Calculated properties

PBE predicts that CuPt-ordered InGaAs2 (space group R3m) has a calculated HOMO-LUMO gap of 0.000 eV.

HSE06 predicts that Fe substituting for Co (next to 6 Co, 6 Ge and 1 Si) in Co4SiGe3 (space group R3) (under -1% of biaxial strain in the (0001) plane ({111} on the underlying cubic axes), 25% Fe) (remark: doubtful: the moment doesn't fit the electron count, so bands are partly filled on this k-mesh) has a calculated HOMO-LUMO gap of 0.000 eV, a M_tot per cell of 1.669 μB and a largest on-site spin moment of 1.434 μB.

LDA gives a neutral silicon vacancy (next to 4 Si) in ordered Ge0.25Si0.75 (space group No. 5) (24-atom supercell) a calculated HOMO-LUMO gap of 0.000 eV.

PBE gives a neutral As-on-In antisite (site 2 of 4) in In4GaAs4Sb (space group Cm) (30-atom cell) a calculated HOMO-LUMO gap of 0.000 eV.

r2SCAN predicts that Pb substituting for In in InS (space group Pnnm) (12.5% Pb) has a calculated HOMO-LUMO gap of 0.000 eV.

PBEsol0 gives neutral arsenic on the silver site in Ag3Ca3PAs2 (space group No. 143) (27-atom supercell) (remark: doubtful: the step to a band edge, which was taken from another method's bands, may not hold here) a calculated HOMO-LUMO gap of 0.000 eV.

PBEsol gives Sn3Ge4Si3 (space group Cm) a calculated HOMO-LUMO gap of 0.085 eV.

HSE06+D3(BJ)-ATM gives titanium-site vanadium in ordered Hf0.5Ti0.5Cl4 (space group No. 3) (substitution level 1/4) a calculated HOMO-LUMO gap of 2.538 eV, a M_tot per cell of 1 μB and a largest on-site spin moment of 0.921 μB.

PBE+D3 gives gallium-site lead (site 3 of 4) in ordered GaSb0.25As0.75 (space group No. 156) (substitution level 1/16) a calculated HOMO-LUMO gap of 0.000 eV.

r2SCAN predicts that phosphorus-site silicon (site 5 of 6) in beta-RuP4 (space group No. 2) (dopant: Si, 4.17%) has a calculated HOMO-LUMO gap of 0.000 eV.

LDA predicts that a substitutional bismuth dopant (site 1 of 2) in Se (space group No. 5) (biaxial ε∥ = +2% on (11-20), 16.7% Bi) has a calculated HOMO-LUMO gap of 0.000 eV.

PBEsol predicts that a neutral Ge interstitial in antifluorite Mg2Ge (space group Fm-3m) (24-atom cell) has a calculated HOMO-LUMO gap of 0.000 eV.

PBE+D3 gives selenium-site arsenic (next to 3 Bi) in Bi3Sb3Se4Te5 (space group No. 1) (substitution level 1/8) a calculated HOMO-LUMO gap of 0.000 eV.

HSE06@PBE gives neutral gallium on the aluminum site (site 2 of 6) in Al6GaAs7 (space group No. 8) (42-atom supercell) a calculated HOMO-LUMO gap of 1.899 eV.

HSEsol gives Br substituting for S (site 5 of 7) in Mo4S7Se (space group P3m1) (3.57% Br) a calculated HOMO-LUMO gap of 0.000 eV, a M_tot per cell of 1 μB and a largest on-site spin moment of 0.314 μB.

PBEsol gives ordered Ge0.7Si0.3 (space group No. 8) a calculated HOMO-LUMO gap of 0.117 eV.